First-principles data

CoRh [No. 166], under biaxial strain of -3% in the (11-20) plane, other dimensions fixed by MACE-MPA-0 (machine-learned potential) -> strain-induced change in total energy 44.05 meV per atom, avg. in-plane stress (+ = tension) -19.86 GPa
Ru, (0001) plane strained biaxially by +0.5% by EAM (force field) -> strain-induced change in total energy 1.068 meV per atom, avg. in-plane stress (+ = tension) 2.083 GPa
MoTa6 [No. 12], ε_[010] = +1%, uniaxial by EAM (force field) -> strain-induced change in total energy 0.808 meV per atom, σ (uniaxial, tension positive) 1.479 GPa
ordered In0.5Al0.5P0.5Sb0.5 [No. 25], +1.5% [010]/[100] shear strain by MACE-MPA-0 (machine-learned potential) -> strain-induced change in total energy 0.318 meV per atom, shear stress component 0.247 GPa
TiSiO4 [No. 3], ε_[010] = -2.4%, uniaxial by rigid-ion Morse (force field) -> strain-induced change in total energy 2.513 meV per atom, σ (uniaxial, tension positive) -2.016 GPa
LiMnO2 [Pmmn], +1.5% biaxial strain in the (010) plane, other dimensions held by PET-OMat-S+D3(BJ) (machine-learned potential) -> strain-induced change in total energy 4.141 meV per atom, avg. in-plane stress (+ = tension) 4.547 GPa
TiO2(B) [No. 12], (001) plane strained biaxially by -1.5% by PET-OMat-S (machine-learned potential) -> strain-induced change in total energy 5.884 meV per atom, avg. in-plane stress (+ = tension) -5.150 GPa
Mo4Cr2NbHf [No. 123], ε_[001] = -1%, uniaxial by PET-OMat-S (machine-learned potential) -> strain-induced change in total energy 1.123 meV per atom, σ (uniaxial, tension positive) -2.379 GPa
AlSc2N3 [No. 164], ε_[0001] = -1.6%, uniaxial by GGA-PBE -> strain-induced change in total energy 3.900 meV per atom, σ (uniaxial, tension positive) -7.018 GPa
AlGa2PAs2 [No. 119], (001) plane strained biaxially by +2% by PET-MAD-S 1.6 (machine-learned potential) -> strain-induced change in total energy 5.915 meV per atom, avg. in-plane stress (+ = tension) 2.123 GPa
ordered Sn0.75Si0.25 [No. 115], ε_[110] = -0.8%, uniaxial by MS2 -> strain-induced change in total energy 0.350 meV per atom, σ (uniaxial, tension positive) -0.443 GPa
HfTiN [Pmn21], +1.2% uniaxial strain along [010] by GGA-PBE -> strain-induced change in total energy 0.875 meV per atom, σ (uniaxial, tension positive) 1.700 GPa
AuCuSn2 [P-3m1], -0.75% uniaxial strain along [1-100] by revPBE+D3(BJ) -> strain-induced change in total energy 0.115 meV per atom, σ (uniaxial, tension positive) -0.285 GPa
Ir3Mn3La2Ge4 [No. 10], (001) plane strained biaxially by -0.75% by GGA-PBEsol (remark: doubtful) -> strain-induced change in total energy 1.585 meV per atom
ordered Sc0.25Ga0.25Al0.5N [No. 8], -4.5% [010] uniaxial strain, lateral dimensions fixed by PET-MAD-S 1.6 (machine-learned potential) -> strain-induced change in total energy 25.58 meV per atom, σ (uniaxial, tension positive) -16.31 GPa
Mo2Ru2CP3 [P3m1], +1.5% biaxial strain in the (0001) plane by PET-MAD-S 1.6 (machine-learned potential) -> strain-induced change in total energy 5.153 meV per atom, avg. in-plane stress (+ = tension) 3.818 GPa
TaWMo [Fmm2], -1.5% uniaxial strain along [100] by PET-OMat-S (machine-learned potential) -> strain-induced change in total energy 3.479 meV per atom, σ (uniaxial, tension positive) -4.490 GPa
vacancy-ordered double perovskite PtCs2I6, (111) plane strained biaxially by +2.4% by r2SCAN+rVV10 -> strain-induced change in total energy 3.819 meV per atom, avg. in-plane stress (+ = tension) 0.602 GPa
ordered In0.25Ga0.625Al0.125P [No. 156], +3% [1-100] uniaxial strain, lateral dimensions fixed by GGA-PBEsol -> strain-induced change in total energy 7.911 meV per atom, σ (uniaxial, tension positive) 3.994 GPa
GaAl2P2As [No. 156], (10-10) plane strained biaxially by -1.5% by GFN1-xTB (tight binding) -> strain-induced change in total energy 4.066 meV per atom, avg. in-plane stress (+ = tension) -2.042 GPa
ScInN2 [P-3m1], +2.4% uniaxial strain along [0001], other dimensions held by GGA-PBE -> strain-induced change in total energy 7.451 meV per atom, σ (uniaxial, tension positive) 8.259 GPa
ordered Sn0.125Si0.375Ge0.5 [No. 38], (010) plane strained biaxially by +1.2% by GFN1-xTB (tight binding) -> strain-induced change in total energy 2.721 meV per atom, avg. in-plane stress (+ = tension) 1.504 GPa
Ni9Pt2Fe [No. 123], under biaxial strain of +3% in the (110) plane, other dimensions fixed by EAM (force field) -> strain-induced change in total energy 25.04 meV per atom, avg. in-plane stress (+ = tension) 10.79 GPa
IF3 [No. 36], +4.5% [001]/[010] shear strain by PET-OMat-S+D3(BJ) (machine-learned potential) -> strain-induced change in total energy 1.083 meV per atom, shear stress component 0.481 GPa